Simulation summary

We ran MACE-MPA-0 (machine-learned potential) on tetragonal CuMgZnAlTe₄ (space group I4̄) and found that its volume is 30.3 Å³/atom.
We ran BEEF-vdW on tetragonal Co₈Al₃C (space group P422) and found that its magnetization M is 0.77 μB/atom.
When trigonal BeZn₂Se₂Te (space group P3m1) is calculated with MN12-SX, the calculated VBM–CBM gap is 2.28 eV.
We ran PET-OMAD-S (machine-learned potential) on orthorhombic Sc₃GaN₄ (space group Cmmm) (-1% (010) biaxial strain) and found that its ΔE vs. the undeformed cell is 2.735 meV per atom and its average in-plane stress (tensile positive) is -4.150 GPa.